DFT results

DFT (PBE) gives Al8P4Sb3As [R3m, No. 160] (remark: doubtful: it includes the strain energy of another functional's geometry) an energy of mixing from Al2PAs and Al2PSb in the R3m structure of 7.882 meV/atom.